Computed values

formula	symmetry	functional	result
NaLiBa2B2S6	P21/c	HSE06	theoretical direct gap Eg^dir 3.88 eV; crystal density 2.94 g/cm^3; E_compound − E_competing phases 20 meV/atom
Sc3Al5O12	Ia-3d, #230	HSE06	theoretical direct gap Eg^dir 5.87 eV
GaAlTe2	R3m, #160	HSE06+D3	theoretical direct gap Eg^dir 1.85 eV; crystal density 5.05 g/cm^3; E_compound − E_competing phases 5 meV/atom
BaCdO2	Pnma, #62	HSE06	theoretical direct gap Eg^dir 2.45 eV; crystal density 6.93 g/cm^3; E_compound − E_competing phases -26 meV/atom
RbYTe2	P63/mmc, #194	HSE06	theoretical direct gap Eg^dir 2.92 eV
YNb3O6	P6322, #182	HSE06	theoretical direct gap Eg^dir 2.36 eV
CdIn2SnP4	I-4, #82	HSE06	theoretical direct gap Eg^dir 1.18 eV
LaMg2VN4	P3121, #152	r²SCAN	theoretical direct gap Eg^dir 3.08 eV
AlSbSiO5	C2/c	HSE06+D3	theoretical direct gap Eg^dir 3.26 eV; theoretical E_gap with SO coupling 3.23 eV; crystal density 4.97 g/cm^3; E_compound − E_competing phases 94 meV/atom
ZnInOF3	Amm2, #38	HSE06	theoretical direct gap Eg^dir 4.07 eV
Pt4Ge3SiTe4	R3	HSE06	theoretical direct gap Eg^dir 0.98 eV
LiSrSb	Pnma, #62	HSE06	theoretical direct gap Eg^dir 1.18 eV; theoretical E_gap with SO coupling 1.00 eV